r2SCAN meta-GGA gives AgCaGe₂Zn (space group I-4m2, #119) a Drude plasma energy ħΩ_p of 4.76 eV, a vF,rms of 9.52 ×10⁵ m/s, an electrical resistivity times electron MFP of 21.1 ×10⁻¹⁶ Ω m², a smallest intraband plasma frequency of 4.33 eV, a plasma frequency along the direction where it is highest of 4.97 eV and a figure of merit ρλ along the optimal transport axis of 20.0 ×10⁻¹⁶ Ω m².

r2SCAN meta-GGA gives Cu₂LaPt₃ (space group P6/mmm, #191) a Drude plasma energy ħΩ_p of 4.38 eV, a vF,rms of 5.47 ×10⁵ m/s, an electrical resistivity times electron MFP of 14.8 ×10⁻¹⁶ Ω m², a smallest intraband plasma frequency of 3.91 eV, a plasma frequency along the direction where it is highest of 5.20 eV and a figure of merit ρλ along the optimal transport axis of 11.3 ×10⁻¹⁶ Ω m².

r2SCAN meta-GGA predicts that BFeTa₄ (space group P4/mcc, #124) has a Drude plasma energy ħΩ_p of 2.00 eV, a vF,rms of 2.08 ×10⁵ m/s, an electrical resistivity times electron MFP of 28.5 ×10⁻¹⁶ Ω m², a smallest intraband plasma frequency of 1.62 eV, a plasma frequency along the direction where it is highest of 2.59 eV and a figure of merit ρλ along the optimal transport axis of 18.8 ×10⁻¹⁶ Ω m².

r2SCAN meta-GGA gives GdGe₂Ni (space group Cmcm, #63) a Drude plasma energy ħΩ_p of 4.31 eV, a vF,rms of 5.65 ×10⁵ m/s, an electrical resistivity times electron MFP of 16.1 ×10⁻¹⁶ Ω m², a smallest intraband plasma frequency of 3.20 eV, a plasma frequency along the direction where it is highest of 4.83 eV and a figure of merit ρλ along the optimal transport axis of 13.2 ×10⁻¹⁶ Ω m².